formula; space group; case; theory; remark; result
Na6ZnSn2; #12; -; DFT (PBE); -; calculated band gap 0.00 eV
SbGaSe2Te; -; freestanding sheet; DFT (PBEsol); doubtful; E_vac − E_VBM 4.42 eV